- hexagonal Zr₅Ge₄ (P6₃/mcm, no. 193): DFT-PBEsol N(E) within ~0.4 eV of EF 0.523 states/eV per atom
- rhombohedral Y₄RuCu₂Zn (R3̄m, no. 166): DFT (r2SCAN) N(E) within ~0.2 eV of EF 0.638 states/eV per atom
- tetragonal BaZrN₂ (I4̄2d, no. 122), C-on-N substitution, 6.25% C: mBEEF total spin magnetic moment of the cell 0.998 μB, maximum site-projected spin moment 0.298 μB
- tetragonal Be₂SnGeP₄ (I4̄, no. 82): DFT-PBEsol Debye characteristic temperature from elastic data 485.0 K
- hexagonal Ge₃Si₃N₈ (P6̄, no. 174), neutral Si self-interstitial, 28-atom cell, from the pure elements: optB88-vdW (remark: doubtful: it includes the strain energy of another functional's geometry) energy of formation 2.5 eV
- YHSe₂, neutral Se monovacancy (3-fold site) in a sheet, 32-atom cell: DFT (LDA) calculated max. energy gap near EF 1.706 eV, calculated HOMO-LUMO gap 1.706 eV
- TiWN (I41md): OFR2 N(E) within ~0.2 eV of EF 0.526 states/eV per atom
- rhombohedral VMn₃Te₈ (R3̄m, no. 166), freestanding sheet, 1 layer: DFT (r2SCAN) net spin moment 0.9 μB/atom